Formula, Case, Theory, Remark, "Si 2p3/2 binding energy (referenced to the vacuum level of the adsorbate-free surface, calibrated to one measured line) [eV]", XPS chemical shift of Si 2p3/2 from the substrate component [eV]
"Si(100)-(2×1):H,OH with one of each on every dimer and all OH along the same edge of the row", "surface Si atom (bonded to 3 Si, and to Ru of the adsorbate; 3.0 Å below the adsorbate-free surface's top heavy atom) beside reacted RuO4 (split into O2Ru (on Si) and 2 × O (on Si)), surface coverage 0.85 nm⁻²", HSE06 ΔSCF on r²SCAN+rVV10 geometries, "its lab check passed, but had no case like this; other products may be lower", 102.87, -0.81